Computed values

| Formula | Symmetry | Case | Method | Computed band gap [eV] |
|---|---|---|---|---|
| Zr2Pt2GaBi | I-42d | (110) in-plane biaxial strain of -1% | HSE | 1.23 |